{"compound": "Ra2OSe", "space_group": "P4/nmm", "method": "HSE06 hybrid DFT", "computed minimum vertical gap between the valence and conduction bands [eV]": 2.92}